CuIr$_{2}$Sc$_{3}$ (P4/mmm), (110) slab, 4.4 Å thick layer by HSE03+SOC (remark: doubtful) -> density of states within about 0.2 eV of the Fermi level 0.645 states/eV per atom
InIrY$_{2}$ (P4/mmm), (110) slab, 12.1 Å thick layer by DFT-PBEsol (remark: doubtful) -> density of states within about 0.2 eV of the Fermi level 0.613 states/eV per atom
YRhBi2 (P4/nmm), (100) surface, 6.8 Å film by r2SCAN+SOC -> density of states within about 0.2 eV of the Fermi level 0.479 states/eV per atom
GaPt$_{6}$Ba$_{2}$As (R$\bar{3}$m) by hybrid DFT (HSE06) -> density of states within about 0.2 eV of the Fermi level 0.336 states/eV per atom
Ga$_{2}$Rh$_{2}$Y (P4/nmm), (100) slab, 6.3 Å thick layer by HISS -> density of states within about 0.2 eV of the Fermi level 0.320 states/eV per atom
InPd$_{6}$La$_{2}$ (P$\bar{3}$m1), (10$\bar{1}$1) slab, 15.5 Å thick layer by DFT-PBEsol -> density of states within about 0.2 eV of the Fermi level 0.308 states/eV per atom
Sc2NS (P63/mmc), (11-20) surface, 5.0 Å film by DFT-PBEsol -> density of states within about 0.2 eV of the Fermi level 0.814 states/eV per atom
ordered CoGa$_{0.75}$Al$_{0.25}$ (P4/mmm), (110) slab, 6.0 Å thick layer by DFT-PBEsol -> density of states within about 0.2 eV of the Fermi level 0.980 states/eV per atom
Sn$_{2}$AuCo$_{3}$ (P$\bar{3}$m1) by PBEsol+SOC -> density of states within about 0.2 eV of the Fermi level 0.795 states/eV per atom, largest spin moment on one atom 0.858 μB, largest orbital moment on one atom, in size 0.046 μB
ZnSc$_{2}$N (Cmcm), (001) slab, 13.3 Å thick layer by HSE12s -> density of states within about 0.2 eV of the Fermi level 0.527 states/eV per atom
InCu$_{3}$Se$_{4}$ (I$\bar{4}$2m), (100) slab, 14.0 Å thick layer by DFT (r2SCAN) -> density of states within about 0.2 eV of the Fermi level 0.626 states/eV per atom
AgAuSc (I4mm), (110) slab, 12.4 Å thick layer by hybrid DFT (HSE06) -> density of states within about 0.2 eV of the Fermi level 0.404 states/eV per atom
Ga$_{4}$Sc$_{2}$La (Immm) by SG4 -> density of states within about 0.2 eV of the Fermi level 0.640 states/eV per atom
CuPt$_{3}$Y$_{2}$ (P6$_{3}$/mmc), (10$\bar{1}$0) slab, 14.1 Å thick layer by BEEF-vdW -> density of states within about 0.2 eV of the Fermi level 0.552 states/eV per atom
Pt3CuAl2 (P4/mmm) by DFT (r2SCAN) -> density of states within about 0.2 eV of the Fermi level 0.305 states/eV per atom
RuMg$_{3}$ (I4/mmm), (100) slab, 6.1 Å thick layer by hybrid DFT (HSE06) (remark: doubtful: the cell's symmetry or starting geometry may have kept it from a lower structure) -> density of states within about 0.2 eV of the Fermi level 0.547 states/eV per atom
Cr$_{3}$V$_{3}$Ge$_{2}$ (R32) by DFT-PBEsol -> density of states within about 0.2 eV of the Fermi level 0.488 states/eV per atom, shear modulus (Hill average) 132.0 GPa, Young's modulus (Hill average) 332.1 GPa, elastic constant C11 400.6 GPa, elastic constant C12 139.1 GPa, elastic constant C13 147.9 GPa
Mg6Rh2Pd (P-3m1) by DFT (LDA) -> density of states within about 0.2 eV of the Fermi level 0.295 states/eV per atom
NbTi2SnS8 (C2), sheet, 3 layers by r2SCAN+D3(BJ) -> density of states within about 0.2 eV of the Fermi level 0.345 states/eV per atom
CeIrGe3 (I4mm) by DFT-PBEsol (remark: doubtful) -> density of states within about 0.2 eV of the Fermi level 1.813 states/eV per atom
ScCu2Si (Cmcm), (001) surface, 6.3 Å film by DFT-PBEsol -> density of states within about 0.2 eV of the Fermi level 0.652 states/eV per atom
TaZrHfS$_{6}$ (P312), nanosheet, 1-layer by r2SCAN+D3(BJ) -> density of states within about 0.2 eV of the Fermi level 0.419 states/eV per atom
Ca4Ag2Ga (R-3m), (10-11) surface, 8.8 Å film by DFT (LDA) -> density of states within about 0.2 eV of the Fermi level 0.526 states/eV per atom
Ni$_{6}$CoFe$_{3}$ (P2$_{1}$/m), (010) slab, 4.0 Å thick layer by WC -> density of states within about 0.2 eV of the Fermi level 1.063 states/eV per atom, spin polarisation near the Fermi level -68.70 %, largest spin moment on one atom 2.994 μB
GaIr$_{2}$LaGe (P4/nmm), (100) slab, 12.6 Å thick layer by DFT (r2SCAN) -> density of states within about 0.2 eV of the Fermi level 0.511 states/eV per atom
AlB2-type molybdenum diboride, (11$\bar{2}$0) slab, 6.0 Å thick layer by r2SCAN+rVV10 -> density of states within about 0.2 eV of the Fermi level 0.511 states/eV per atom
Hf$_{5}$C$_{4}$N (C2/m) by DFT (r2SCAN) -> density of states within about 0.2 eV of the Fermi level 0.141 states/eV per atom
FeLa (R$\bar{3}$m), (11$\bar{2}$0) slab, 3.9 Å thick layer by DFT (r2SCAN) -> density of states within about 0.2 eV of the Fermi level 0.874 states/eV per atom, spin polarisation near the Fermi level -22.32 %, largest spin moment on one atom 2.543 μB
W$_{4}$Ta$_{3}$ (I4/mmm) by hybrid DFT (HSE06) -> density of states within about 0.2 eV of the Fermi level 0.462 states/eV per atom
FeSrN$_{2}$, (110)-oriented film, roughly 9 angstroms thick, using the ordered phase's crystallographic axes, outermost nitrogen atoms replaced by arsenic by DFT-PBEsol -> density of states within about 0.2 eV of the Fermi level 0.554 states/eV per atom
NiCr$_{2}$B$_{2}$ (Immm), (100) slab, 10.6 Å thick layer by TM -> density of states within about 0.2 eV of the Fermi level 0.742 states/eV per atom
Ag$_{2}$Au$_{6}$Mn (C2/m), (100) slab, 8.6 Å thick layer by DFT (r2SCAN) -> density of states within about 0.2 eV of the Fermi level 0.277 states/eV per atom, largest spin moment on one atom 4.437 μB